Computed values

With PBEsol, we obtain for TiPtSiGe(100) (Pmn2_1) (5.4 Å film) an average DOS within approximately ±0.2 eV of the Fermi level of 0.691 states/eV per atom. With AM05, we obtain for the (11-20) surface of Ba2N (R-3m) (7.9 Å film) an average DOS within approximately ±0.2 eV of the Fermi level of 0.305 states/eV per atom.